First-principles data

## Fe$_{3}$CoPtNi$_{7}$ (Pmmm), +1% equibiaxial strain in (001), other strain components zero
HSE12s results
average DOS within approximately ±0.4 eV of the Fermi level: 0.237 states/eV per atom
spin polarization near the Fermi level: -25.51 %
largest single-site spin moment (m$_{max}$): 3.549 μ_B

## TaMo$_{3}$Se$_{6}$Te$_{2}$ (Cm), [100] axis strained uniaxially by +2%
r2SCAN-L results
average DOS within approximately ±0.4 eV of the Fermi level: 0.397 states/eV per atom

## NbSe$_{2}$ (P6$_{3}$/mmc), +3% axial strain along [1$\bar{1}$00] at fixed cross-section
r2SCAN+D3(BJ) results
average DOS within approximately ±0.4 eV of the Fermi level: 0.618 states/eV per atom
strain energy: 7.903 meV/atom
σ$_{uniaxial}$ (tensile > 0): 4.065 GPa

## ordered In$_{2.5}$Ga$_{0.5}$S$_{4}$ (I$\bar{4}$)
r2SCAN results
average DOS within approximately ±0.4 eV of the Fermi level: 0.249 states/eV per atom

## La$_{6}$GeTe$_{3}$S$_{2}$ (C2/m), [010] axis strained uniaxially by -1.2%
LDA results
average DOS within approximately ±0.4 eV of the Fermi level: 0.426 states/eV per atom

## Ni9BiSb2O3 (P-3m1), +1.2% shear strain between [0001] and [1-100]
BEEF-vdW results
average DOS within approximately ±0.4 eV of the Fermi level: 0.730 states/eV per atom

## MoMnAs (P$\bar{4}$3m), +1.5% axial strain along [110] at fixed cross-section
PBEsol results
average DOS within approximately ±0.4 eV of the Fermi level: 0.480 states/eV per atom
strain energy: 3.029 meV/atom
σ$_{uniaxial}$ (tensile > 0): 4.200 GPa

## UPt2In (I4/mmm), +3% biaxial strain in the (001) plane, other dimensions held
LDA (VWN) results
average DOS within approximately ±0.4 eV of the Fermi level: 1.911 states/eV per atom
largest single-site spin moment (m$_{max}$): 1.511 μ_B

## Nb$_{8}$CuNi$_{3}$Ga$_{12}$ (R$\bar{3}$m)
r2SCAN results
average DOS within approximately ±0.4 eV of the Fermi level: 0.431 states/eV per atom

## Ir$_{2}$Pd$_{2}$CoNi$_{3}$Si$_{4}$ (Fmm2)
BLYP results
average DOS within approximately ±0.4 eV of the Fermi level: 0.524 states/eV per atom

## CrMo$_{2}$O$_{8}$ (P$\bar{3}$m1)
LDA results
average DOS within approximately ±0.4 eV of the Fermi level: 0.295 states/eV per atom
spin polarization near the Fermi level: 98.25 %
largest single-site spin moment (m$_{max}$): 1.486 μ_B

## Hf$_{3}$ScGe$_{4}$Sb$_{4}$ (Fmm2)
SOGGA results
average DOS within approximately ±0.4 eV of the Fermi level: 0.411 states/eV per atom

## Al3B3N4As2 (P3m1), -0.5% biaxial strain in the (0001) plane
rev-vdW-DF2 results
average DOS within approximately ±0.4 eV of the Fermi level: 0.097 states/eV per atom
strain energy: 0.589 meV/atom
average in-plane stress (tensile positive): -1.723 GPa

## TaMn$_{2}$S$_{6}$ (C2/m), treated as non-magnetic
rev-vdW-DF2 results
average DOS within approximately ±0.4 eV of the Fermi level: 0.904 states/eV per atom
energy relative to the FM-initialized state: 397.8 meV per Mn atom

## Ir$_{4}$CuNi$_{3}$ (P$\bar{1}$)
PBEsol results
average DOS within approximately ±0.4 eV of the Fermi level: 1.273 states/eV per atom
ΔE relative to the Fmm2 configuration: -1.498 meV/atom

## Ta$_{2}$Sn$_{3}$S$_{6}$Se$_{4}$ (P3m1), 1 GPa
rev-vdW-DF2 results
average DOS within approximately ±0.4 eV of the Fermi level: 0.282 states/eV per atom

## W2TiMoTe8 (P3m1), -0.8% uniaxial strain along [1-100]
rev-vdW-DF2 results
average DOS within approximately ±0.4 eV of the Fermi level: 0.339 states/eV per atom
strain energy: 0.416 meV/atom
σ$_{uniaxial}$ (tensile > 0): -0.642 GPa

## TiV$_{3}$O$_{8}$ (Pm), under +1.2% shear between [100] and [010]
PBEsol results
average DOS within approximately ±0.4 eV of the Fermi level: 0.360 states/eV per atom
spin polarization near the Fermi level: 73.35 %
largest single-site spin moment (m$_{max}$): 1.066 μ_B
strain energy: 0.171 meV/atom
shear stress: 0.285 GPa

## Ti$_{15}$Al$_{6}$Bi$_{2}$As (Fmmm)
OFR2 results
average DOS within approximately ±0.4 eV of the Fermi level: 0.879 states/eV per atom

## LaPdZn (Pnma), [001] axis strained uniaxially by +1%
HSE06 results
average DOS within approximately ±0.4 eV of the Fermi level: 0.498 states/eV per atom
strain energy: 0.362 meV/atom
σ$_{uniaxial}$ (tensile > 0): 0.503 GPa

## Zr3Au3Zn3Al2Ga (P-1), on the lattice of Ti3Au3Zn3Al2Ga
r2SCAN results
average DOS within approximately ±0.4 eV of the Fermi level: 0.411 states/eV per atom

## W$_{5}$CoRu$_{5}$Pt (Imm2)
rVV10 results
average DOS within approximately ±0.4 eV of the Fermi level: 0.862 states/eV per atom

## Ta2OsIr2NiZn2 (C222), at 5 GPa
PBEsol results
average DOS within approximately ±0.4 eV of the Fermi level: 0.413 states/eV per atom

## Zn4Pd6SnPb (C2/m), on the lattice of Mg4Pd6SnPb
PBEsol results
average DOS within approximately ±0.4 eV of the Fermi level: 0.420 states/eV per atom